Simulation summary

HSE06 run on interfacial In dangling bond backed by two P and one O, with Cl added, in Al2O3 on In-terminated InP(001), 0.3 Å into the InP from interface 2, the lower cation-terminated (001) face of InP against Al2O3 (remark: one site in one model; the defect moves or rebonds away from this site; the site was built around H, so may be tight; a lower structure may be missing; the passivant also bonds to other atoms; not checked against measurements) finished: E_b vs. free Cl atom (E_F = E_V of InP, positive when bound) = 2.03 eV, chlorine binding energy referenced to the isolated atom (Fermi energy at the center of the InP bandgap, positive if favorable) = 2.69 eV, binding energy relative to an isolated Cl atom with the Fermi level at the conduction band minimum of InP (positive = bound) = 3.35 eV